{"compound": "In5CN4", "space_group": "I4/m", "method": "DFT-PBEsol", "density [g/cm³]": 8.348, "mean distance to the nearest neighbour [Å]": 2.313, "lattice constant a [Å]": 7.397, "lattice constant c [Å]": 4.669, "mean distance from the In site to its 6 nearest neighbours [Å]": 2.338}